| crystal | space group | case | functional | remark | result |
|---|---|---|---|---|---|
| ordered Ge$_{0.5}$Si$_{0.5}$C | P-6m2 | P = 3 GPa | HSE06+D3(BJ) | - | calculated energy gap 2.02 eV |
| RbCaSbI$_{6}$ | P312 | - | DFT-r2SCAN | doubtful | hole effective mass (harmonic mean over directions) 7.650 m_0 |